Computed values

We ran PBEsol on Ag$_2$Te$_3$Mo$_3$O$_{16}$ (C2, No. 5) and found that its energy of formation is -1.39 eV per atom.
We ran PBEsol on 15R-ZnS (+1.2% axial strain in the [11-20] direction) and found that its energy relative to the unstrained cell is 0.799 meV/atom and its uniaxial stress, positive in tension is 1.107 GPa.
We ran r2SCAN on InAl$_4$NAs$_4$ (R3m, No. 160) and found that its volume is 21.2 Å³ per atom.
We ran HSE06 on Mg$_3$Au$_2$Ag (P4/mmm, No. 123) (fixed Mg$_3$Ir$_2$Ag cell) and found that its density of states within about 0.2 eV of the Fermi level is 0.221 states/eV per atom.
When V$_2$Cu$_3$Ir$_3$ (P-6m2, No. 187) is calculated with PBEsol (remark: without LO-TO splitting), the top optical phonon is 294 cm⁻¹.
When Ba$_2$PtI (P2$_1$/m, No. 11) is calculated with PBEsol, the density is 7.094 g/cm³, the mean distance to the nearest neighbour is 3.239 Å, the lattice constant a is 6.431 Å, the lattice constant b is 4.703 Å, the lattice constant c is 9.380 Å and the β of the conventional cell is 100.1 °.
When MoSi2-type HfPd$_2$ is calculated with r2SCAN, the volume is 16.8 Å³ per atom.
We ran HSE06 on Y$_3$ZnGa$_3$Ge$_2$ (P-62m, No. 189) and found that its calculated band gap is 0.00 eV.
We ran Stillinger-Weber (force field) on Cd$_2$Zn$_4$S$_3$Se$_3$ (P3m1, No. 156) (-0.5% (10-10) biaxial strain) and found that its volume is 22.7 Å³ per atom.
When Zr$_2$PdBi$_3$ (P-4m2, No. 115) is calculated with HSE06, the volume is 23.9 Å³ per atom.
We ran HSE06 on BaSrAuGa (R3m) (on the lattice of BaSrIrGa) and found that its calculated band gap is 0.00 eV.
We ran r2SCAN+D4 on K2NiF4-type Ca2SiO4 (I4/mmm) and found that its calculated smallest direct gap is 5.721 eV.
We ran BLYP on BaIrZnIn (R3m, No. 160) and found that its density of states within about 0.2 eV of the Fermi level is 0.617 states/eV per atom and its mean Fermi velocity is 3.439 10⁵ m/s.
When WRu$_2$Cu (P4/mmm, No. 123) (fixed WPt$_2$Cu cell) is calculated with HSE06 (remark: doubtful), the mean Fermi velocity is 4.349 10⁵ m/s.
When BeZnCd2S4 (P-42m) is calculated with PBEsol, the hole mass (harmonic mean over directions) is 0.425 m_e, the shear modulus (Hill average) is 28.10 GPa, the Young's modulus (Hill average) is 74.69 GPa, the highest zone-centre vibration of the computed cell is 479.3 cm⁻¹, the Poisson's ratio (Hill average) is 0.329 and the longitudinal speed of sound in a polycrystal is 5.019 km/s.
When MgPd3Au2 (P-3m1) is calculated with HSE06, the density of states within about 0.2 eV of the Fermi level is 0.171 states/eV per atom, the shear modulus (Hill average) is 36.10 GPa, the Young's modulus (Hill average) is 99.68 GPa, the elastic constant C11 is 223.3 GPa, the elastic constant C12 is 111.8 GPa and the elastic constant C13 is 79.69 GPa.